Calculated properties

Sc2HfZrTi4Sb4 (space group Amm2) / rev-vdW-DF2 / E_f: -0.6 eV/atom
Hf2ZrN (space group Immm) / DFT (PBEsol) / minimum optical phonon frequency ω_min at the Γ point (imaginary modes negative): 116.7 1/cm
CsRb3Au2Bi2 (space group Pm) / hybrid DFT (HSE06) / computed E_gap: 1.3 eV
Ag7Sn (space group Fm-3m), +1.5% equibiaxial strain in (111) / GFN1-xTB (tight binding) / volume: 18 Å³ per atom
In2Ga3PAs4 (space group R3m) / revTPSS (remark: doubtful: it includes the strain energy of another functional's geometry) / E_f: -0.2 eV/atom
TaRu2Pt (space group I-4m2) / r2SCAN-L / electronic DOS in a window of about ±0.2 eV centered on the Fermi energy: 0.678 states/eV per atom / mean Fermi velocity ⟨vF⟩: 3.880 10⁵ m/s
Rh3PtGa2 (space group P-3m1), on the lattice of Rh3NiGa2 / DFT (PBEsol) (remark: without LO-TO splitting) / maximum zone-center phonon frequency (no LO-TO splitting): 276 1/cm
In4GeBi2S (space group I-42m) / DFT-LDA / volume: 31 Å³ per atom
KAgCl2 (space group P-4m2) / DFT (r2SCAN) (remark: doubtful) / volume: 27 Å³ per atom
W3Ru (space group Pm-3m) / AM05 / volume: 15 Å³ per atom
SOI2 (space group P2_1/m) / r2SCAN+D3(BJ) / crystallographic density Dx: 4.059 g/cc / mean NN distance: 2.007 Å / a-axis lattice constant: 4.250 Å / lattice constant b: 13.21 Å / lattice parameter c: 4.421 Å / ∠(a, c) of the conventional cell: 95.41 deg
Ba2GaSn (space group Amm2) / MS-PBEl / electronic DOS in a window of about ±0.2 eV centered on the Fermi energy: 0.738 states/eV per atom / mean Fermi velocity ⟨vF⟩: 2.171 10⁵ m/s
InGaAlN3 (space group Cm) / DSH / computed E_gap: 2.9 eV
MgCd2AsClI2 (space group Pm) / DFT (PBEsol) / Voigt–Reuss–Hill shear modulus: 6.77 GPa / VRH-averaged elastic modulus E: 18.20 GPa / Poisson's ratio (Hill): 0.344 / aggregate compressional wave velocity VP: 2.570 km/s / speed of sound (shear waves, polycrystal): 1.254 km/s
RbTaN2 (space group R-3m) / SevenNet-0 (machine-learned potential) / minimum optical phonon frequency ω_min at the Γ point (imaginary modes negative): -150.0 1/cm
BaPdP (space group P6_3/mmc), same cell size and shape as BaCuP / DFT (PBEsol) / phonon-limited basal-plane resistivity at room temperature: 23.70 micro-ohm cm / total EPC strength λ: 0.545 / electron mean free path λ (300 K): 4.658 nm
BaCaAu2Ag2 (space group P-3m1) / DFT (PBEsol) / electronic DOS in a window of about ±0.2 eV centered on the Fermi energy: 0.337 states/eV per atom / Voigt–Reuss–Hill shear modulus: 20.38 GPa / VRH-averaged elastic modulus E: 54.44 GPa / elastic stiffness coefficient c11: 104.7 GPa / elastic stiffness coefficient c12: 69.54 GPa / elastic stiffness coefficient c13: 28.34 GPa
ScTi2B4 (space group Immm) / DFT (r2SCAN) / total EPC strength λ: 0.316 / electron mean free path λ (300 K): 7.614 nm
SnS2 (space group P2_1) / hybrid DFT (HSE06) / computed min. direct gap: 2.671 eV; vs measured: SnS2 (CdI2 type (C6), P-3m1): smallest direct gap 2.88 eV (direct transition, optical absorption)
Li2CaLa3Co3Cu3 (space group C2) / PET-OMat-S (machine-learned potential) / maximum phonon frequency at Γ (simulation cell): 322.3 1/cm
HgAl2 (space group Fm-3m) / hybrid DFT (HSE06) / electronic DOS in a window of about ±0.4 eV centered on the Fermi energy: 0.222 states/eV per atom
SnBrI3 (space group P21) / r2SCAN+D3(BJ) / E_f: -0.8 eV/atom
La2Rh (space group R-3m), -2.4% biaxial strain in the (0001) plane, other dimensions held / hybrid DFT (HSE06) / electronic DOS in a window of about ±0.2 eV centered on the Fermi energy: 0.869 states/eV per atom / mean Fermi velocity ⟨vF⟩: 3.900 10⁵ m/s / elastic strain energy: 10.82 meV per atom / average in-plane stress (tensile positive): -2.271 GPa
TlBiS2 (space group R-3m), external pressure of 0.5 GPa / r2SCANh / computed min. direct gap: 1.046 eV; vs measured: TlBiS2 (R-3m) at ambient pressure: band gap 0.4 eV